{"compound": "Zn4AlO5", "space_group": "I-4", "method": "DFT-r2SCAN", "smallest principal plasma frequency ħω_p [eV]": 3.43, "principal plasma energy ratio ħω_p,mid/ħω_p,max": 0.93, "solar absorptance of a flat surface [%]": 46, "daylight transmittance at a film thickness of 10 nm [%]": 98, "LSPR quality factor −ε′/ε″ (λ = 633 nm)": 0.64, "optical reflectance for 633 nm light [%]": 43}
{"compound": "BaSrMgP₂", "space_group": "#36", "method": "strained cells' levels (r2SCAN, without spin-orbit coupling)", "hole deformation potential Ξh [eV]": 2.9}
{"compound": "MgGa2SiAs4", "space_group": "I-42m", "method": "r2SCAN's bands fitted to HSE06's (with spin-orbit coupling)", "band gap used in the calculation (HSE06 with spin-orbit coupling) [eV]": 1.52}
{"compound": "YNiSb", "space_group": "#186", "method": "DFT-r2SCAN", "heat of formation [eV atom⁻¹]": -0.96}